At the PBEsol on HSE06 geometries level, a vacancy–vacancy defect pair (V_{O}–V_{O}) in quartz (O₂Si) (space group P3₂21, No. 154) (charge -1, spin 1/2, about C2 symmetry, nucleus: O with 2 Si at 1.61 Å, 3.67 Å from the atom with the most spin, mean of 2 alike) shows an isotropic ¹⁷O hyperfine coupling a of -5.41 MHz, an axial ¹⁷O hyperfine coupling b (A∥ = a + 2b) of -0.63 MHz, a quadrupole coupling eQVzz/h of ¹⁷O of -5.30 MHz and a net spin on the atom (in its Voronoi cell) of 0.016 electrons.
At the PBEsol on HSE06 geometries level, P on Al's site in alpha-Al2O3 (space group R-3c) (charge -1, spin 1/2, about C3 symmetry, nucleus: O with 3 Al at 1.84 to 1.94 Å and 1 P at 1.88 Å, 1.88 Å from the atom with the most spin, mean of 3 alike) shows an isotropic ¹⁷O hyperfine coupling a of 2.09 MHz, an axial ¹⁷O hyperfine coupling b (A∥ = a + 2b) of -6.23 MHz, a quadrupole coupling eQVzz/h of ¹⁷O of 1.84 MHz and a net spin on the atom (in its Voronoi cell) of 0.040 electrons.
At the HSE06 level, a substitutional Na impurity at the Hf site (Na_{Hf}) in baddeleyite-type HfO₂ (charge -2, spin 1/2, about C1 symmetry, nucleus: O with 2 Hf at 2.04 to 2.10 Å, 1 O at 2.15 Å and 1 Na at 2.36 Å, with the most spin) (remark: this charge is never the stable one) shows an isotropic ¹⁷O hyperfine coupling a of -38.6 MHz, an axial ¹⁷O hyperfine coupling b (A∥ = a + 2b) of -110 MHz, a quadrupole coupling eQVzz/h of ¹⁷O of -12.0 MHz, a field-gradient asymmetry η of 0.23, a net spin on the atom (in its Voronoi cell) of 0.700 electrons and a net s spin on the atom (in its PAW sphere) of 0.010 electrons.
According to DD-PBE0 on HSE06 geometries, a vacancy–C defect pair (V_{O}–C_{O}) in c-In₂O₃ (charge +1, spin 1/2, about C1 symmetry, nucleus: O with 4 In at 2.12 to 2.26 Å, 2.92 Å from the atom with the most spin) (remark: this charge is never the stable one) has an isotropic ¹⁷O hyperfine coupling a of -26.6 MHz, an axial ¹⁷O hyperfine coupling b (A∥ = a + 2b) of -8.78 MHz, a quadrupole coupling eQVzz/h of ¹⁷O of 1.86 MHz and a net spin on the atom (in its Voronoi cell) of 0.049 electrons.
According to r2SCAN on HSE06 geometries, a substitutional Fe impurity at the Hf site (Fe_{Hf}) in ordered Hf₀.₅Zr₀.₅O₂ (space group Pc, No. 7) (polar orthorhombic phase, Hf and Zr in alternate (001) planes, charge -1, spin 5/2, about C1 symmetry, nucleus: O with 1 Hf at 2.02 Å, 1 Fe at 2.07 Å and 1 Zr at 2.12 Å, 2.07 Å from the atom with the most spin) (remark: in a test radical the isotropic part was over 25% off the all-electron value) has an isotropic ¹⁷O hyperfine coupling a of -12.5 MHz and an axial ¹⁷O hyperfine coupling b (A∥ = a + 2b) of -2.81 MHz.
According to HSE06, a vacancy–N defect pair (V_{O}–N_{O}) in wurtzite OZn (charge 0, spin 1/2, about Cs symmetry, nucleus: O with 4 Zn at 1.94 to 1.99 Å, 1.94 Å from the atom with the most spin, mean of 2 alike, the lower in isotropic coupling's size of 2 such) (remark: this charge is never the stable one) has an isotropic ¹⁷O hyperfine coupling a of -15.0 MHz, an axial ¹⁷O hyperfine coupling b (A∥ = a + 2b) of -3.33 MHz, a quadrupole coupling eQVzz/h of ¹⁷O of -0.91 MHz, a field-gradient asymmetry η of 0.17, a net spin on the atom (in its Voronoi cell) of 0.021 electrons and a net s spin on the atom (in its PAW sphere) of 0.002 electrons.
At the r2SCAN on HSE06 geometries level, a vacancy of O in cubic Y2O3 (space group Ia-3) (charge +1, spin 1/2, about C1 symmetry, nucleus: O with 4 Y at 2.24 to 2.34 Å, 2.31 Å from the atom with the most spin) (remark: in a test radical the isotropic part was over 25% off the all-electron value) shows an isotropic ¹⁷O hyperfine coupling a of -8.39 MHz and an axial ¹⁷O hyperfine coupling b (A∥ = a + 2b) of -2.03 MHz.
At the HSE06 level, an O–O defect pair (Oᵢ–Oᵢ) in 4H-CSi (4H polytype, charge -1, spin 1/2, about C1 symmetry, nucleus: O with 3 Si at 1.75 to 1.91 Å, part of the defect, 2.1 Å from the atom with the most spin) (remark: this charge is never the stable one) shows an isotropic ¹⁷O hyperfine coupling a of -53.4 MHz, an axial ¹⁷O hyperfine coupling b (A∥ = a + 2b) of -52.1 MHz, a quadrupole coupling eQVzz/h of ¹⁷O of -5.65 MHz, a field-gradient asymmetry η of 0.47, a net spin on the atom (in its Voronoi cell) of 0.284 electrons and a net s spin on the atom (in its PAW sphere) of 0.008 electrons.
According to HSE06, a substitutional Ag impurity at the Ga site (Ag_{Ga}) in GaInO₄Zn (space group P2/m, No. 10) (Ga and Zn ordered in rows, charge +1, spin 1/2, about Cs symmetry, nucleus: O with 2 Zn at 1.99 to 2.00 Å, 1 Ga at 2.14 Å and 1 Ag at 2.25 Å, with the most spin) has an isotropic ¹⁷O hyperfine coupling a of -45.4 MHz, an axial ¹⁷O hyperfine coupling b (A∥ = a + 2b) of -97.7 MHz, a quadrupole coupling eQVzz/h of ¹⁷O of -12.1 MHz, a field-gradient asymmetry η of 0.08, a net spin on the atom (in its Voronoi cell) of 0.627 electrons and a net s spin on the atom (in its PAW sphere) of 0.010 electrons.
According to PBEsol on HSE06 geometries, a vacancy–vacancy defect pair (V_{Si}–V_{O}) in zircon-type HfO₄Si (charge -3, spin 1/2, about Cs symmetry, nucleus: O with 1 Si at 1.63 Å and 2 Hf at 2.19 Å, 2.19 Å from the atom with the most spin) has an isotropic ¹⁷O hyperfine coupling a of -14.6 MHz, an axial ¹⁷O hyperfine coupling b (A∥ = a + 2b) of -1.78 MHz, a quadrupole coupling eQVzz/h of ¹⁷O of -3.17 MHz and a net spin on the atom (in its Voronoi cell) of 0.074 electrons.
According to r2SCAN on HSE06 geometries, N on O's site in monoclinic ZrO2 (space group P21/c) (charge 0, spin 1/2, on the O site with 3 Zr at a mean 2.09 Å, about C1 symmetry, nucleus: O with 3 Zr at 2.05 to 2.15 Å, 2.83 Å from the atom with the most spin) (remark: this charge is never the stable one; in a test radical the isotropic part was over 25% off the all-electron value) has an isotropic ¹⁷O hyperfine coupling a of -7.31 MHz and an axial ¹⁷O hyperfine coupling b (A∥ = a + 2b) of -4.97 MHz.
At the HSE06 level, a vacancy–vacancy defect pair (V_{O}–V_{Mg}) in periclase (MgO) (charge -1, spin 1/2, about C4v symmetry, nucleus: O with 6 Mg at 2.09 to 2.13 Å, 3.66 Å from the atom with the most spin, mean of 4 alike) shows an isotropic ¹⁷O hyperfine coupling a of -16.6 MHz, an axial ¹⁷O hyperfine coupling b (A∥ = a + 2b) of -2.76 MHz, a quadrupole coupling eQVzz/h of ¹⁷O of -0.57 MHz, a field-gradient asymmetry η of 0.80, a net spin on the atom (in its Voronoi cell) of 0.018 electrons and a net s spin on the atom (in its PAW sphere) of 0.002 electrons.